Computed values

Compound & Symmetry & System & Theory & Result & observed \\
\hline
tetragonal V$_5$Se$_4$ & I4/m, tetragonal & substitutional Y impurity at the vanadium site (12-fold site), 1/15 substitution & r²SCAN & mean density of states in a window of roughly ±0.4 eV centred on E$_F$ 0.738 states/eV per atom & - \\
tetragonal In$_3$PtTi$_{12}$ & P4/mmm, tetragonal & - & MS-PBEl & mean density of states in a window of roughly ±0.4 eV centred on E$_F$ 1.305 states/eV per atom & - \\
Pd2Si & P4/nmm & - & vdW-DF2 & mean density of states in a window of roughly ±0.4 eV centred on E$_F$ 0.187 states/eV per atom & - \\
monoclinic Mo$_6$Ti$_7$Hf & Pm, monoclinic & - & r²SCAN & mean density of states in a window of roughly ±0.4 eV centred on E$_F$ 1.363 states/eV per atom; mixing enthalpy with respect to R$\bar{3}$m Ti$_4$Mo$_3$ and R$\bar{3}$m Hf$_4$Mo$_3$ 2.400 meV atom⁻¹ & - \\
orthorhombic distrontium cuprate (Sr$_2$CuO$_3$) & Immm, orthorhombic & substitutional Br impurity at the O site (next to 1 Cu), 1/15 substitution & N12 & mean density of states in a window of roughly ±0.4 eV centred on E$_F$ 0.184 states/eV per atom & - \\
rhombohedral Ta$_5$Hf$_2$C$_7$ & R$\bar{3}$m, rhombohedral & substitutional B impurity at the C site (site 4 of 4), 14.3% B doping & r²SCAN-L & mean density of states in a window of roughly ±0.4 eV centred on E$_F$ 0.277 states/eV per atom & - \\
NaCl-type uranium monobismuthide & - & - & LDA & mean density of states in a window of roughly ±0.4 eV centred on E$_F$ 3.657 states/eV per atom; spin polarisation near the Fermi level 84.75 %; maximum site-projected spin moment 2.308 Bohr magnetons & ordered moment 3 μB (for U, neutron diffraction) \\
tetragonal CuAuSrGe$_2$ & I$\bar{4}$m2, tetragonal & substitutional Si impurity at the Ge site, 1/10 substitution & optB88-vdW & mean density of states in a window of roughly ±0.4 eV centred on E$_F$ 0.323 states/eV per atom & - \\
Zr6IrSn2 & P-62m & In substituting for Sn, 1 in 6 & LDA & mean density of states in a window of roughly ±0.4 eV centred on E$_F$ 1.039 states/eV per atom & - \\
Y5Si3 & P63/mcm & Pt substituting for Si, 1 in 12 & rMS-RPBEl & mean density of states in a window of roughly ±0.4 eV centred on E$_F$ 0.658 states/eV per atom & - \\
Ba4Au5Ge3 & Cm & neutral Au-on-Ge antisite (next to 2 Au and 1 Ge), 36-atom cell & r²SCAN & mean density of states in a window of roughly ±0.4 eV centred on E$_F$ 0.380 states/eV per atom & - \\
tetragonal Co$_9$Se$_8$ & I4/mmm, tetragonal & neutral vacancy on the Se sublattice (4-fold site), periodic cell with 34 atoms & WC & mean density of states in a window of roughly ±0.4 eV centred on E$_F$ 0.770 states/eV per atom; spin polarisation near the Fermi level -14.09 %; net spin magnetization integrated over the cell 4.375 Bohr magnetons; maximum site-projected spin moment 1.334 Bohr magnetons & - \\
orthorhombic SnSi$_5$CGe$_5$ & Pmm2, orthorhombic & - & LDA & mean density of states in a window of roughly ±0.4 eV centred on E$_F$ 0.127 states/eV per atom & - \\
orthorhombic Sn$_4$IrPd$_3$La$_2$ & C222, orthorhombic & substitutional Ni impurity at the Pd site (4-fold site), 1/9 substitution & r²SCAN+rVV10 & mean density of states in a window of roughly ±0.4 eV centred on E$_F$ 0.562 states/eV per atom & - \\
orthorhombic Ni$_4$LaSi & Cmmm, orthorhombic & - & optB86b-vdW & mean density of states in a window of roughly ±0.4 eV centred on E$_F$ 0.615 states/eV per atom & - \\
rhombohedral MoZr$_3$HfC$_5$ & R3m, rhombohedral & substitutional F impurity at the C site (site 3 of 5), 1/15 substitution & r²SCAN+D3(BJ) & mean density of states in a window of roughly ±0.4 eV centred on E$_F$ 0.256 states/eV per atom & - \\